Simulation summary

CrMnRhGa [F-43m, No. 216] | r2SCAN meta-GGA | permittivity at 633 nm (ε1): 4.9 | permittivity at 633 nm (ε2): 21
BaMg2NiGa [P4/mmm] | r2SCAN meta-GGA | permittivity at 633 nm (ε1): 13 | permittivity at 633 nm (ε2): 18
Sc5HfSb6 [C2/m] | r2SCAN+rVV10 | permittivity at 633 nm (ε1): 9.5 | permittivity at 633 nm (ε2): 16
KNb4O5F [P4/mmm, No. 123] | r2SCAN meta-GGA | permittivity at 633 nm (ε1): 9.7 | permittivity at 633 nm (ε2): 12
Li2AgAl2 [R-3m, No. 166] | r2SCAN meta-GGA | permittivity at 633 nm (ε1): 5.0 | permittivity at 633 nm (ε2): 26
MgPtCu2 [I-4m2] | r2SCAN meta-GGA | permittivity at 633 nm (ε1): -10 | permittivity at 633 nm (ε2): 17
NbRhGe [P-6m2, No. 187] | r2SCAN meta-GGA | permittivity at 633 nm (ε1): 15 | permittivity at 633 nm (ε2): 24
Ca5Cu2Sn5 [Immm, No. 71] | r2SCAN meta-GGA | permittivity at 633 nm (ε1): 6.8 | permittivity at 633 nm (ε2): 14
Zr4AlN2 [Cmcm, No. 63] | r2SCAN meta-GGA | permittivity at 633 nm (ε1): 1.5 | permittivity at 633 nm (ε2): 17
MgSc2NbN4 [P2/m, No. 10] | r2SCAN meta-GGA | permittivity at 633 nm (ε1): 3.9 | permittivity at 633 nm (ε2): 1.8
NiCu2Ga8 [C2/m, No. 12] | r2SCAN meta-GGA | permittivity at 633 nm (ε1): -24 | permittivity at 633 nm (ε2): 27
NiZn3 [P63/mmc] | r2SCAN meta-GGA | permittivity at 633 nm (ε1): -5.2 | permittivity at 633 nm (ε2): 8.7
AuSnSe2 [R-3m, No. 166] | r2SCAN+rVV10 | permittivity at 633 nm (ε1): 8.5 | permittivity at 633 nm (ε2): 5.8
Li8CdGa2 [R-3m, No. 166] | r2SCAN meta-GGA | permittivity at 633 nm (ε1): -13 | permittivity at 633 nm (ε2): 4.0
Pd3AuAs8 [R-3, No. 148] | r2SCAN meta-GGA | permittivity at 633 nm (ε1): 9.9 | permittivity at 633 nm (ε2): 33
LaNiZn2 [R3m, No. 160] | r2SCAN meta-GGA | permittivity at 633 nm (ε1): -9.3 | permittivity at 633 nm (ε2): 13
Ti6Co2Pt [Immm, No. 71] | r2SCAN meta-GGA | permittivity at 633 nm (ε1): 3.0 | permittivity at 633 nm (ε2): 28
bct tin [I4/mmm, No. 139] | r2SCAN meta-GGA | permittivity at 633 nm (ε1): -41 | permittivity at 633 nm (ε2): 19
Y3Ru3Al [Cmcm] | r2SCAN meta-GGA | permittivity at 633 nm (ε1): -1.6 | permittivity at 633 nm (ε2): 23
Pd3CuZn2 [Cmmm] | r2SCAN meta-GGA | permittivity at 633 nm (ε1): -7.7 | permittivity at 633 nm (ε2): 16
VMo4Rh5 [Pmmm, No. 47] | r2SCAN meta-GGA | permittivity at 633 nm (ε1): -4.7 | permittivity at 633 nm (ε2): 43
Mg6IrIn2 [P-62m, No. 189] | r2SCAN meta-GGA | permittivity at 633 nm (ε1): -15 | permittivity at 633 nm (ε2): 24
KTlTe5 [Cm, No. 8] | r2SCAN+rVV10 | permittivity at 633 nm (ε1): 9.7 | permittivity at 633 nm (ε2): 22
CuZnP [C2] | r2SCAN meta-GGA | permittivity at 633 nm (ε1): 22 | permittivity at 633 nm (ε2): 12
Ca2AgAu4Ga3 [P-4m2, No. 115] | r2SCAN meta-GGA | permittivity at 633 nm (ε1): -15 | permittivity at 633 nm (ε2): 12
CaIrCu [Imma, No. 74] | r2SCAN meta-GGA | permittivity at 633 nm (ε1): -3.7 | permittivity at 633 nm (ε2): 20
Sr2Pd5Cu2Sb [P4/mbm, No. 127] | r2SCAN meta-GGA | permittivity at 633 nm (ε1): 0.80 | permittivity at 633 nm (ε2): 24
CaHfZn2 [P4/mmm] | r2SCAN meta-GGA | permittivity at 633 nm (ε1): 0.26 | permittivity at 633 nm (ε2): 20
SrMg3Pd [Pm-3m, No. 221] | r2SCAN meta-GGA | permittivity at 633 nm (ε1): -1.6 | permittivity at 633 nm (ε2): 14
Sc2Pd4GaSn [R-3m, No. 166] | r2SCAN meta-GGA | permittivity at 633 nm (ε1): -5.5 | permittivity at 633 nm (ε2): 8.4
ScTi5N4 [C2/m, No. 12] | r2SCAN meta-GGA | permittivity at 633 nm (ε1): -1.5 | permittivity at 633 nm (ε2): 19
Pd7Bi2Se2 [C2/m, No. 12] | r2SCAN meta-GGA | permittivity at 633 nm (ε1): -0.19 | permittivity at 633 nm (ε2): 19